Calculated properties

According to optB86b-vdW, a 0°-aligned PtSe2-on-ZrS2 heterobilayer in the AbC AbC registry (stacking order: bottom → top, anions: uppercase, in-plane lattices: strained to match) (remark: not checked against measurements) has a calculated electronic band gap of 0.3 eV.